[SevenNet-l3i5 (machine-learned potential)] MgCeNi2P2 [P-3m1] (remark: without LO-TO splitting): highest optical phonon frequency at Γ = 305 cm⁻¹